crystal & functional & calculated lower sheet's gap [eV] & calculated upper sheet's gap [eV] \\
\hline
MoxW1−xS2 (x = 0.25)/HgI2 vdW heterojunction & HSE06 with r²SCAN's spin-orbit shift & 2.56 & 2.05 \\